Simulation summary

[r2SCAN] Cl on O's site in amorphous InGaZnO4 (cooled at 270 K/ps), charge +1, as a chloride ion, with Cl bonded to Zn at 2.28 Å, Zn at 2.54 Å, In at 2.74 Å (remark: a learned potential made the glass): largest harmonic vibrational wavenumber with only the defect atoms free to move = 254 cm-1, net Bader charge of that chlorine atom = -0.64 e
[HSE06 on r²SCAN geometries] amorphous In-Ga-Zn oxide (In:Ga:Zn = 2:1:1), O atom (neighbours Ga at 1.98 Å (which has 4 O), Zn at 2.02 Å (3 O), In at 2.17 Å (5 O), In at 2.25 Å (6 O); 2.52 Å from the defect) at an O vacancy (charge +1; the missing O was bonded to 2 In and 2 Zn; nearest metals Zn at 1.9 Å, Zn at 2.0 Å, In at 2.4 Å, In at 2.5 Å and Ga at 3.3 Å) (remark: not checked against measurements; a learned potential made the glass; it may ionize in a larger cell; this form is never the stable one in HSE06): ¹⁷O a_iso = -91.0 MHz, principal value of A(¹⁷O) with the smallest magnitude = -84.0 MHz, intermediate-magnitude principal value of the ¹⁷O hyperfine tensor = -85.0 MHz, largest-magnitude principal component of the oxygen-17 hyperfine interaction = -104 MHz
[LDA on r²SCAN+rVV10 geometries] free-standing Hf0.5Zr0.5O2 slab (parent phase: monoclinic P21/c, orientation: (111), cation layers: 3), Hf planes alternating with Zr planes, H2O coverage: 4 per 49 Å² cell on each face (remark: not checked against measurements; sensitive to the arrangement of H): absolute vacuum-level difference between the two surfaces = 0.11 eV
[r2SCAN] RhAl(110)/SiO2(0001) coincidence interface (α-quartz, O-terminated), S on Rh site, solute on an Rh site 0.7 Å from the interface, one per 1.25 nm², 10:6 cell match, 0° rotation, SiO2 strain 0.9% and -1.1% (remark: not checked against measurements; an idealized interface, with no sites tried inside the SiO2; the partner has distorted; the solute relaxes over 1 Å off that site): E_seg relative to a substitutional site in bulk RhAl (negative if bound) = -4.48 eV
[ωB97M-V//r²SCAN+rVV10] HCl/GaP(110), clean surface, adsorbed without dissociation, 0.80/nm² (remark: the same calculation in r2SCAN+rVV10 missed its lab check; at best metastable, as a reacted form is lower in r2SCAN+rVV10): adsorption energy, defined as E(adsorbate/surface) − E(surface) − E(free adsorbate) = -0.37 eV
[scalar-relativistic MP2] isolated neutral Be–Fe atom pair, lowest state found, E(AB) − E(A) − E(B) (remark: not checked against measurements): interaction energy at a separation of 0.8 Å = 43.49 eV, interaction energy at a separation of 0.9 Å = 25.85 eV, interaction energy at a separation of 1 Å = 15.71 eV, interaction energy at a separation of 1.1 Å = 10.15 eV, interaction energy at a separation of 1.2 Å = 6.523 eV, interaction energy at a separation of 1.3 Å = 3.776 eV
[LAK + Landauer transport] Si at the Σ11 (113)[1-10] symmetric tilt grain boundary in fcc Cu, substituting for Cu, 4.72 solute atoms per nm² (remark: the same calculation in r2SCAN missed its lab check on pure metals' clean boundaries; may not be converged): ΔRA relative to the clean boundary = 0.205 fΩ m², RA = 0.272 fΩ m², 1 − T̄ (T̄ = mean electron transmission probability) = 23.6 %, G/A (Landauer) = 0.8650 ×10¹⁵ S/m²
[RPBE//r²SCAN+rVV10] hydrogen-covered silicon (001) 2×1 surface, reaction BCl3(g) + H* → BCl2* + HCl(g) (exchange with a surface group; the two bonds swap partners) at a surface Ge atom next to Si, surface cell area 2.36 nm² (remark: not checked against measurements): E_a (relative to the adsorbed state) = 1.63 eV, TS energy vs. separated reactants = 1.84 eV, E_a,rev (from adsorbed products) = 0.90 eV, overall activation energy, largest rise from any state to a later one, with desorption included = 1.84 eV
[r2SCAN] amorphous In-Ga-Zn oxide (In:Ga:Zn = 4:2:3), O atom (bonded to 2 In and 1 Ga; 2.87 Å from the defect) at interstitial H (charge +1; as a hydroxyl; nearest metals Ga at 2.3 Å, Zn at 2.4 Å, Ga at 2.8 Å, In at 3.1 Å and Zn at 3.2 Å) (remark: such values missed their lab check; a learned potential made the glass): ¹⁷O quadrupole coupling C_Q (eQV_zz/h) = 3.26 MHz, EFG asymmetry parameter η = 0.57
[transition-state theory on optB88-vdW//r²SCAN+rVV10 (no better than guessing on published processes)] bare TiN(100) vs. a-SiO2, σ(OH) = 4.1 nm⁻², initial uptake of (1-ethyl-1,4-cyclohexadiene)(ethylbenzene)ruthenium after the inhibitor butanethiol (100 Pa; a full layer wherever it stays), at 10 Pa precursor (remark: r2SCAN+rVV10 missed its lab check on sticking probabilities; first steps on ideal surfaces, not a film's selectivity; one patch of a glass that a learned potential made; the limits are for a further step that takes 1 s or no time; the reference surface relaxed to a lower form; the slab has a lower form; this approach missed its lab check on selectivity; uptake on SiO2 is rough; uptake on TiN(100) may be too low): lower bound on log10 of the TiN(100):SiO2 uptake-rate ratio at 250 °C = -62.8, lower bound on log10 of the TiN(100):SiO2 uptake-rate ratio at 350 °C = -53.5, log10 of the TiN(100)/SiO2 uptake rate ratio, upper limit, at 250 °C = -58.2, log10 of the TiN(100)/SiO2 uptake rate ratio, upper limit, at 350 °C = -47.7
[PBEsol] diffusion of the Si vacancy along the Σ11 (113)[1-10] symmetric tilt grain boundary in fluorite CoSi2 (remark: not checked against measurements): segregation energy relative to the same defect in bulk CoSi2 (negative = favourable) = -1.66 eV
[PBE0-D3(BJ)//ωB97X-D3(BJ)] the gas-phase dissociative electron attachment e⁻ + MoMeCl → MoCl + CH3⁻ (remark: not checked against measurements): thermochemical threshold at 0 K = 2.37 eV
[transition-state theory on rev-vdW-DF2//r²SCAN+rVV10] clean (110) surface of tungsten, HfCl4 adsorbed on a full inhibitor layer of trimethoxy(phenyl)silane (bound by SiPh(OMe)3 → SiC9H13O3* + ½ H2; 1.3 per nm²), less one molecule per cell,, 1.48 nm² supercell, gas pressure 10 Pa (remark: not checked against measurements; with estimated vibrations): log10 θ_eq of the intact molecule at 250 °C, neglecting reactions = 0.0
[r²SCAN+rVV10] hydrogenated amorphous silicon (a-Si:H) containing 10% hydrogen (H12Si108 supercell), reaction Si-H + H2 → Si-H + H2 of one molecule with one Si-H bond, at one 1.49 Å bond picked for a low transition state, with the attacked Si bonded to 2 H and 2 Si, and the leaving H to 1 Si, in the product (remark: a learned potential made the glass): partial charge of the attacked silicon from Bader analysis = 1.45 e, Bader charge on the attacking H atom of the molecule = -0.65 e
[r²SCAN ΔSCF on r²SCAN+rVV10 geometries] bare Al(111), surface Al atom (bonded to 9 Al, and to O of the adsorbate; 0.1 Å above the adsorbate-free surface's top heavy atom; one of 3 alike) beside reacted O3 (split into 3 × O (on Al)), coverage 0.91 per nm² (remark: its lab check passed, but had no case like this; other products may be lower): Al 2p3/2 core-level binding energy relative to E_F (calibrated against one experimental peak) = 73.15 eV, aluminum 2p3/2 core-electron binding energy shift (ΔCEBE) from the same level in the substrate = 0.50 eV, ΔBE_initial(Al 2p3/2) vs. substrate peak = 0.40 eV, final-state contribution to the Al 2p3/2 core-level shift relative to the substrate peak = 0.10 eV
[RPBE//rev-vdW-DF2] CHC(ads) on CoSi(100) with Co/Si termination (remark: the same calculation in rev-vdW-DF2 missed its lab check): formation energy (reference species: CH4(g), H2(g)) = 3.77 eV
[optB88-vdW//rev-vdW-DF2] an adlayer of CH on Al-terminated Al3Ti(110), 1.4 nm² cell (remark: not checked against measurements; the surface itself rearranges; at best metastable in rev-vdW-DF2; may be far too high, as forms that rebuild the surface were set aside): E_form per adsorbate (mean, 9.3 nm⁻², reference states CH4(g), H2(g)) = 1.46 eV
[r²SCAN+rVV10] gaseous 1-isopropylcyclopentadiene (iPrCpH), C atom (bonded to H and 3 C), isolated molecule: d(C–H) = 1.10 Å, length of the shortest carbon–carbon bond = 1.50 Å, d_max(C–C) = 1.53 Å
[B2GP-PLYP-D3(BJ)//ωB97X-D3(BJ)] gas-phase dissociative ionization e⁻ + SnMe2(vinyl) → SnMe2 + C2H3⁺ + 2 e⁻ (remark: not checked against measurements): thermochemical threshold at 0 K = 10.57 eV
[RPBE//rev-vdW-DF2] the reaction Rh(acac)(cod)* → Rh(cyclo[CH2CH2CHCHCH2CHCHCH])(acac)* + H* on Rh(111), acac: acetylacetonate, cod: 1,5-cyclooctadiene: E_TS relative to the gas-phase reactant = 1.56 eV
[LAK on r²SCAN geometries] In-Ga-Zn oxide (amorphous, 3:1:1 metal atomic ratio), In atom (bonded to 5 O; 3.98 Å from the defect) at an O vacancy holding two H (charge +2; as one H on metal and a hydroxyl; the missing O was bonded to 3 In; nearest metals In at 1.8 Å, In at 2.5 Å, In at 2.7 Å, Zn at 3.3 Å and In at 3.5 Å) (remark: such values missed their lab check, which had only other elements; a learned potential made the glass): ¹¹⁵In NMR quadrupolar coupling parameter C_Q = -223 MHz
[PBEsol] hydroxylated α-cristobalite SiO2(101) (single silanols, 4.9 OH/nm²), band of the O-H stretch of OH bonded to Si (the higher in wavenumber of 2 such; 2 modes per cell) at the reacting site after the step Hf-O-H* + HfCl4 → Hf-O-HfCl3* + HCl (earlier: HfCl4 binds at O-H and loses Cl as HCl, then H2O replaces the grafted group's Cl with OH, releasing HCl (three times)), 1.6 nm² supercell (remark: the product may have lower forms): mean length of the bonds involved in the stretch = 0.976 Å
[B2GP-PLYP-D3(BJ)//ωB97X-D3(BJ)] the gas-phase dissociation Sn(SH)2 → Sn(SH) + SH (remark: not checked against measurements): bond dissociation energy D_0 = 3.11 eV
[LAK on r²SCAN geometries] In-Ga-Zn oxide (amorphous, 4:1:1 metal atomic ratio), In atom (neighbours O at 2.14, 2.15, 2.18, 2.22 and 2.48 Å; nearest metal Zn at 2.90 Å; 5.97 Å from the defect) at an O vacancy holding one H (charge 0; as H on metal; the missing O was bonded to 3 In and 1 Zn; nearest metals Zn at 1.6 Å, In at 2.1 Å, In at 2.2 Å, In at 3.6 Å and In at 3.6 Å) (remark: a learned potential made the glass; this form is never the stable one in HSE06): s-orbital spin population in the atom's PAW sphere = 0.014 electrons, p-orbital spin population in the atom's PAW sphere = 0.023 electrons, d-orbital spin population in the atom's PAW sphere = 0.010 electrons